thallium ejected from its lattice site in GaAs under an applied strain of +2.5% | VASP (LDA) | knock-on threshold electron energy: 606 keV | formation energy E_f of the Frenkel pair: 4.88 eV | activation energy for return: 0.127 eV | relaxation volume of the defect pair: 1.11 Å3
indium ejected from its lattice site in InAs under an applied strain of −0.5% | PBEsol Born-Oppenheimer dynamics with relativistic knock-on kinematics | knock-on threshold electron energy: 306 keV